Calculated properties

1. cubic Cu2ZrIn [Fm-3m]: r2SCAN meta-GGA 1D u_rms(Cu) at 0 K 0.048 Å, 1D u_rms(Zr) at 0 K 0.037 Å, 1D u_rms(In) at 0 K 0.036 Å